DFT results

formula & symmetry & case & theory & net magnetic moment [μB per atom] \\
\hline
CrZn$_{4}$ & - & (110)-oriented slab, approximately 13 Å thick, {210} in cubic notation & r²SCAN & 0.7 \\
FeSn$_{3}$Sr & Fmm2 & - & LDA & 0.2 \\